Computed values

| formula | space group | case | method | remark | result |
|---|---|---|---|---|---|
| MgGa2SnN4 | Pmm2 | - | AK13 | doubtful | ⟨ε∞⟩ 5.600; long-wavelength index of refraction (isotropic average) 2.366 |
| HfZrTaTe6 | Cm | - | r²SCAN+D3(BJ) | - | ⟨d⟩ from the Te site to its 3 NNs 2.856 angstrom |
| Ag2HgSiSe4 | I-42m | - | optPBE-vdW | - | V/N 27.1 Å^3/atom |
| Zr4N2O5 | I4cm | -1% biaxial strain in the (110) plane | r2SCAN | - | V/N 11.8 Å^3/atom |
| LuPO4 | I41/amd | at the lattice parameters of LuSbO4 | DD-PBE0 | - | calculated electronic band gap 7.09 eV |
| HgMg4Se2Te3 | R3m | - | GW (G0W0 from r²SCAN) | - | calculated electronic band gap 1.83 eV |
| D0a MoNi3 | - | under biaxial strain of +2.4% in the (010) plane, other dimensions fixed | r2SCAN | - | mean nearest-neighbour distance 2.483 angstrom; minimum distance from Ni to its nearest neighbors 2.476 angstrom; largest Ni–ligand distance in the first coordination shell 2.623 angstrom |
| Ca6HfS8 | Fm-3m | - | MACE-MPA-0 (machine-learned potential) | - | lowest zone-centre optic mode frequency (negative when imaginary) 86.32 1/cm |
| Cs2CuAsCl6 | Fm-3m | - | r2SCAN | - | stiffness matrix element C33 41.97 GPa; stiffness matrix element C44 20.61 GPa; ν_VRH 0.366; polycrystalline P-wave velocity 3.632 km s⁻¹; polycrystalline shear wave velocity 1.671 km s⁻¹; elastic Debye temperature θD 189.0 K |
| SrYF5 | P4/mmm | - | SevenNet-0+D3(BJ) (machine-learned potential) | - | lowest zone-centre optic mode frequency (negative when imaginary) 67.97 1/cm |
| Fe3Si2 | R-3m | under biaxial strain of -1.5% in the (0001) plane | PBEsol | - | D(E) averaged from about 0.2 eV below to about 0.2 eV above EF 0.710 states/eV per atom; spin polarization near the Fermi level -50.48 %; largest single-site spin moment (m_max) 1.571 μB; ⟨σ∥⟩ (tension positive) -7.968 GPa |
| BaEu4Y4 | I4/mmm | - | PBEsol | - | lowest zone-centre optic mode frequency (negative when imaginary) 60.70 1/cm |
| ordered PbHgS1.5Te0.5 | Amm2 | - | HSE06 | - | calculated direct band gap 1.192 eV; hole effective mass (harmonic mean over directions) 1.086 mₑ |
| ScInO3 | P2/m | - | r2SCAN | doubtful | hole effective mass (harmonic mean over directions) 2.506 mₑ |
| C16H4F6P2Se2 | P-1 | - | HSE06+D3 | - | calculated electronic band gap 2.13 eV |
| Ag2CdSiS3Te | Cm | - | HSE06 | - | CBM effective mass 0.19 mₑ |